Calculated properties

Hf2ZrCo3Ni3Ga3 in Imm2 / PET-OMat-S (machine-learned potential) / polycrystalline transverse sound velocity 1.984 km/s / elastic-constant Debye temperature TD 277.1 K
La2AlSn in Amm2 / HSE06 hybrid DFT / polycrystalline transverse sound velocity 2.385 km/s / elastic-constant Debye temperature TD 251.4 K
Co3NiZr8 in P422 / EAM (force field) / polycrystalline transverse sound velocity 2.243 km/s / elastic-constant Debye temperature TD 286.8 K
Na2O4SbY in P2/m / vdW-DF2 / polycrystalline transverse sound velocity 3.115 km/s / elastic-constant Debye temperature TD 419.0 K
Al4InSb5 in R3m / DFT (PBEsol) / polycrystalline transverse sound velocity 2.434 km/s / elastic-constant Debye temperature TD 259.1 K
BaMgOSr2 in P4/mmm / DFT (PBEsol) / polycrystalline transverse sound velocity 2.287 km/s / elastic-constant Debye temperature TD 242.2 K
CdLi2Se2SnTe2 in Fmm2 / MACE-MPA-0 (machine-learned potential) / polycrystalline transverse sound velocity 1.595 km/s / elastic-constant Debye temperature TD 170.5 K
Al3Fe6SiV2 in Cmmm / MACE-MPA-0 (machine-learned potential) / polycrystalline transverse sound velocity 4.125 km/s / elastic-constant Debye temperature TD 605.8 K
BrCl5Cs2Li4 in I-42m / DFT (PBEsol) / polycrystalline transverse sound velocity 1.856 km/s / elastic-constant Debye temperature TD 210.2 K
CCuN2 in P2_1/c / r2SCAN+rVV10 / polycrystalline transverse sound velocity 2.857 km/s / elastic-constant Debye temperature TD 443.7 K
Cd2ZnSeTe2 in Cm / DFT (PBEsol) / polycrystalline transverse sound velocity 1.736 km/s / elastic-constant Debye temperature TD 187.0 K
CrW3 in Cmmm / DFT (PBEsol) / polycrystalline transverse sound velocity 2.931 km/s / elastic-constant Debye temperature TD 397.6 K